DFT results

an O vacancy near the interface of amorphous SiO2 on monolayer MoS2, 1.8 Å into the amorphous SiO2 from interface 1 | TASK (remark: one site in one model; shallow levels aren't counted) | stable charge state across the band gap of monolayer MoS2: 0.00 e
O dangling bond (backed by three Hf) with Cl in place of the O near the interface of amorphous HfO2 on monolayer MoS2, 1.5 Å from interface 2 on the amorphous HfO2 side | HSE06+D3(BJ) (remark: one site in one model; shallow levels aren't counted) | stable charge state across the band gap of monolayer MoS2: 0.00 e